Computed values

Calculations on (3-dimethylaminopropyl)dimethylindium adsorbed on hydroxylated bixbyite In2O3(111), with 3.4 bridging OH per nm² (associative (non-dissociative) adsorption at 0.56 nm⁻²) with r²SCAN+rVV10 (remark: partly dissociated, with a bond stretched by over 18%; electrons probably enter the slab's conduction band, so it's sensitive to the cell and method; a bond of the surface opens) yield a nonlocal dispersion term of the adsorption energy of -0.70 eV.